Calculated properties

ordered Sn₀.₅Ge₀.₅PtO₄ [Immm]
functional: DFT (r2SCAN)
volume: 10.8 Å³/atom